DFT results

DFT (r2SCAN) predicts that the recoil ejection of F from the surface of initially clean Al(100) surface with F at a coverage of 6.3 × 10¹⁴ cm⁻² (1.27 nm² slab at 0 K, outermost F launched along the outward normal, 1 bond to substrate Al) (remark: this method missed its lab check on differences between elements' cohesive energies) has a single-point removal energy of neutral F with no geometry optimization of 7.19 eV.
r2SCAN+rVV10 on r2SCAN geometries gives the recoil ejection of HfF2 from the surface of hydroxylated monoclinic HfO2(-111), with 2.3 terminal OH and 2.3 bridging OH per nm², then modified (OH replaced by F: 3.1 per nm²) (kick along the outward normal to the group HfF2 as a whole with ligands that it shared with its neighbours, which has 5 Hf-O and 1 F-Hf bonds to the surface and whose Hf lies 1.85 Å below the highest atom, 1.31 nm² cell at 0 K) (remark: not checked against measurements) a neutral HfF₂ removal energy at frozen geometry of 18.27 eV.
DFT (r2SCAN) predicts that the recoil ejection of H from the surface of HCl-modified H-Si(111) (originally one H on each top Si, 0.9 HCl/nm² added) (1.15 nm² slab at 0 K, outermost H launched along the outward normal, 1 bond to substrate Si) (remark: this method missed its lab check on differences between elements' cohesive energies) has a single-point removal energy of neutral H with no geometry optimization of 3.46 eV.